Simulation summary

Formula & System & Theory & Remark & E$_B$ (positive = exothermic binding) from 2 atomic F, same charge +1 on both sides of the reaction [eV] & E$_B$ (positive = exothermic binding) from 2 atomic F, same charge 0 on both sides of the reaction [eV] & Binding energy vs. 2 free F atoms (bound if > 0), Fermi energy at the valence-band maximum of GaN [eV] & E$_b$(2 F), free-atom reference, positive if bound, E$_F$ = E$_{VBM}$ + E$_g$/2 of GaN [eV] & Energy gained on binding 2 isolated fluorine atoms, Fermi level at the CBM of GaN [eV] \\
\hline
an O vacancy with added 2 F near the interface of SiO2 on GaN(1-100) & 0.7 Å into the amorphous SiO2 from interface 1 & HISS & one site in one model; not checked against measurements & 9.71 & 9.86 & 9.20 & 9.86 & 9.86 \\